DFT results

At the DFT-PBE level, SnPb in No. 123 (1 + 1 superlattice) shows an average volume per atom of 30.1 Å3/atom.